First-principles data

## bare buckled-dimer Ge(100)-p(2×2) vs a-SiO₂ (4.1 OH/nm²), initial uptake of SiCl4 with no inhibitor, gas-phase precursor at a pressure of 10 Pa
transition-state theory on rev-vdW-DF2//r2SCAN+rVV10 (no better than guessing on published processes) results
remark: this method missed its lab check on sticking probabilities; first steps on ideal surfaces, not a film's selectivity; one patch of a glass that a learned potential made; the reference surface relaxed to a lower form; the slab has a lower form; this approach missed its lab check on selectivity; uptake on bare Ge may be too low
log10[r_uptake(bare Ge)/r_uptake(SiO₂)] at 400 °C: 3.5